DFT results

| formula | symmetry | functional | photon energy hν at the 1 per micron onset of direct absorption [eV] | calculated onset energy in excess of the band gap Eg [eV] | photon energy hν at the 10 per micron onset of direct absorption [eV] | α_direct at λ = 589 nm [per μm] | η_max of an ideal 0.5 μm thick solar cell (direct transitions only) [%] |
|---|---|---|---|---|---|---|---|
| C13H11CoNO6 | P-1 | r²SCAN+rVV10 shifted to the HSE06 gap | 3.68 | 0.11 | 5.22 | 0.00 | 0.6 |
| CrO(PO4) | P4/n | r²SCAN+U+rVV10 shifted to the HSE06 gap | 3.40 | 0.03 | 3.79 | 0.00 | 1.6 |
| indium(III) bromide (InBr3) | R-3, rhombohedral | r²SCAN+rVV10 shifted to the HSE06 gap | 3.89 | 0.09 | 4.22 | 0.00 | 0.1 |
| Cs3HSe | Pmmn, orthorhombic | r²SCAN+rVV10 shifted to the HSE06 gap | 3.40 | 0.03 | 3.66 | 0.00 | 1.6 |